| crystal | space group | theory | formation energy per atom [eV atom⁻¹] |
|---|---|---|---|
| CsRbAgSb | Ama2 | PET-OMAD-S (machine-learned potential) | -0.4 |
| MgRb2GeTe4 | I-42m | PBEsol | -0.7 |